{"formula": "tetragonal rubidium pentafluoroaluminate (Rb2AlF5)", "sg": "P4/mmm, no. 123", "case": "ion: F, by: vacancy, directions: 3", "xc": "a search for hops corrected in HSE06 (with a learned potential, which alone relaxed some or all structures)", "V_F diffusion barrier E_mig for transport in all three directions at the HSE06 level [eV]": 1.296}
{"formula": "rhombohedral magnesium hexafluorotitanate (MgTiF6)", "sg": "R-3, no. 148", "xc": "a search for hops corrected in HSE06 (with a learned potential, which alone relaxed some or all structures)", "V_F diffusion barrier E_mig for transport in all three directions at the HSE06 level [eV]": 1.092}
{"formula": "orthorhombic NaCaYCdF8", "sg": "Pmmm, no. 47", "case": "ion: F, by: vacancy, directions: 3", "xc": "a search for hops corrected in HSE06 (with a learned potential, which alone relaxed some or all structures)", "remark": "here with no correction for the supercell's size", "V_F diffusion barrier E_mig for transport in all three directions at the HSE06 level [eV]": 0.681}